Calculated properties

formula	symmetry	system	functional	remark	result
gaseous ReBr4	-	name: rhenium tetrabromide	ωB97M-V//ωB97X-D3(BJ)	not checked against measurements	vertical ionization potential 8.50 eV; IE_ad 8.02 eV; EA_vert 2.93 eV; adiabatic electron affinity EA_ad 3.67 eV; vertical detachment energy of the anion 4.53 eV
reaction Co(EtCp)2(g) + Al(CH3)3(g) → CoAl(s) + 31/14 cyclo[C(CHCH3)CHCHCHCH](g) + 23/14 H2(g) + 3/2 CH4(g)	-	-	r2SCAN+rVV10//rev-vdW-DF2	this method missed its lab check, putting depositions too far uphill	electronic energy change of the reaction, ΔE 1.13 eV; Gibbs free energy of reaction at 200 °C and 1 bar partial pressure of each gas -1.11 eV; Gibbs free energy of reaction at 300 °C and 1 bar partial pressure of each gas -1.50 eV; Gibbs free energy of reaction at 400 °C and 1 bar partial pressure of each gas -1.89 eV
low-density a-InGaZnO4 (ρ = 5.24 g/cm³)	-	Ga atom (bonded to 4 O; 3.42 Å from the defect) at an O vacancy holding two H (charge +2; as one H on metal and a hydroxyl; the missing O was bonded to 2 Ga and 2 Zn; nearest metals Ga at 1.8 Å, Ga at 1.9 Å, Zn at 2.6 Å, Zn at 3.4 Å and Zn at 3.6 Å)	LAK on r2SCAN geometries	such values missed their lab check; a learned potential made the glass; includes a lasting rearrangement of the glass	⁷¹Ga NMR quadrupolar coupling parameter C_Q -11.3 MHz
Ta(CH3)Cl* dissociation to TaCl* + CH3* on Al3Ta(110)-Al	-	-	RPBE//rev-vdW-DF2	the saddle has no imaginary mode on a rigid slab	energy barrier for the surface reaction from the adsorbed initial state 0.77 eV
one Ni atom on free-standing monolayer 1T-HfS2 with one S vacancy in the upper face	-	where it lands from above, in a periodic sheet of 47 atoms	HSE06+rVV10 on r2SCAN+rVV10 geometries	-	HOMO energy referenced to vacuum at the atom-bearing face -6.98 eV; LUMO energy referenced to vacuum at the atom-bearing face -4.78 eV
F loss from TaNF2* to give TaNF* and F* on the N-terminated (10-11) facet of epsilon-TaN	-	-	optB88-vdW//rev-vdW-DF2	this method puts whole depositions too far uphill	surface reaction energy ΔE, each adsorbate in its own cell -0.12 eV
the aqueous reaction H2O + Si(OH)3(NHSiH3) → SiH3(NH2) + Si(OH)4	-	undissociated molecules at 1 mol/L in pure water, no explicit solvent	ωB97M-V/C-PCM//B3LYP-D4	checked against only a few measurements	Δ_rG(25 °C) -41.5 kJ/mol
Si(100)-(2×1), with one H on each dimer atom, after replacing 6.8 H per nm² by Cl	-	1.18 nm² cell	r2SCAN+rVV10	-	Q_Bader (mean) of added Cl bound to 1 Si -0.76 e; ⟨d(Cl–Si)⟩ for added Cl bonded to 1 Si 2.058 Å
amorphous phase of MgAl2O4	-	reaction Al-O + H2O → Al-OH + H-O of one molecule with one Al-O bond, at a representative 1.91 Å Al–O bond, attacked Al coordinated by 6 O, leaving O by 3 Al and 1 Mg at 91°, 95° and 166° to the bond	PBE0-D3(BJ) on r2SCAN+rVV10 geometries	the same calculation in r2SCAN+rVV10 missed its lab check on reaction energies; a learned potential made the glass; other bonds change too; the search is unsure in glasses with a metal	ΔE_rxn (vs. free molecule + empty glass, negative = favourable) -0.12 eV
aqueous cleavage of the B-N bond of B(OH)2-NHBH2 (a cluster model of boron nitride) by acid hydrolysis with H3O⁺	-	3 additional explicit water molecules, 1 M etchant, associative mechanism	ωB97M-V/SMD//B3LYP-D4	this method missed its lab check; probably too high, as the hydronium must stay beside the bond	ΔE_elec of the product complex vs. separated reactants -54.7 kJ/mol
reaction Ru(CH2CHCHCH2)(PhEt)* → Ru(CH2CHCHCH)(PhEt)* + H* on Ru(0001)	-	PhEt: ethylbenzene	optB88-vdW//rev-vdW-DF2	this method puts whole depositions too far uphill	surface reaction energy ΔE, each adsorbate in its own cell -0.86 eV
bare Ru(0001) versus amorphous HfO2 with 6.7 OH per nm²	-	initial uptake of HfCl4 after the inhibitor thiophene (100 Pa; a full layer wherever it stays), precursor at 10 Pa	transition-state theory on rev-vdW-DF2//r2SCAN+rVV10 (no better than guessing on published processes)	this method missed its lab check on sticking probabilities; first steps on ideal surfaces, not a film's selectivity; one patch of a glass that a learned potential made; the limits are for a further step that takes 1 s or no time; this approach missed its lab check on selectivity; uptake on HfO2 may be too high; uptake on Ru(0001) is rough	lower limit of log_10[R_uptake(Ru(0001))/R_uptake(HfO2)] at 150 °C -8.0; lower limit of log_10[R_uptake(Ru(0001))/R_uptake(HfO2)] at 250 °C -9.7; lower limit of log_10[R_uptake(Ru(0001))/R_uptake(HfO2)] at 350 °C -10.9; upper bound for the uptake rate on Ru(0001) relative to that on HfO2, as log10, at 150 °C 0.0; upper bound for the uptake rate on Ru(0001) relative to that on HfO2, as log10, at 250 °C 0.0; upper bound for the uptake rate on Ru(0001) relative to that on HfO2, as log10, at 350 °C -0.2
atomic zinc overlayer on the molybdenum (110) surface	-	slab cell with a surface area of 1.12 nm²	optB88-vdW//rev-vdW-DF2	not checked against measurements; lies above a mixture of thinner and denser layers in rev-vdW-DF2	average adsorption energy per adsorbate at a coverage of 2.7 nm⁻² (negative if bound) -1.52 eV; average adsorption energy per adsorbate at a coverage of 5.3 nm⁻² (negative if bound) -1.60 eV; average adsorption energy per adsorbate at a coverage of 8.0 nm⁻² (negative if bound) -1.64 eV; average adsorption energy per adsorbate at a coverage of 10.7 nm⁻² (negative if bound) -1.68 eV
4H-silicon carbide	P63mc, #186	Zn in an interstitial position (Zn_i), lowest-energy structure on the migration pathway	GGA-PBEsol	a rival form or path lies close; not checked against measurements	lowest principal elastic dipole moment at charge 0 (positive sign: defect expands the lattice) 16.3 eV; intermediate eigenvalue of the elastic dipole tensor in charge state 0 (positive for lattice expansion) 18.9 eV; P_1 in the 0 charge state (elastic dipole principal values ordered P_1 ≥ P_2 ≥ P_3, positive for dilatation of the crystal) 27.0 eV
bare C54-TiSi2(001)	-	Cl atom (bonded to H, and to Ti of the surface) of intact adsorbed HCl, coverage 0.64 per nm²	r2SCAN ΔSCF on r2SCAN+rVV10 geometries	its lab check passed, but had no case like this; the thin slab distorts; the surface is metastable, as it has a lower form; at best metastable, as a reacted form is lower	Fermi-referenced Cl 2p3/2 XPS binding energy calibrated to a single measured peak 201.16 eV
freestanding ZrO2 membrane with (100) faces and 6 cation layers, derived from the polar oIII polymorph (Pca2_1)	-	top and bottom surfaces each with 2 adsorbed H2O per 26 Å² cell, polar direction c	LDA on r2SCAN+rVV10 geometries	the same calculation in r2SCAN+rVV10 missed its lab check	surface energy σ (mean of both faces, relative to the crystal and free H2O at 0 K) -0.48 J m-2; mean H2O uptake energy per molecule, relative to the adsorbate-free film (negative if downhill) -1.780 eV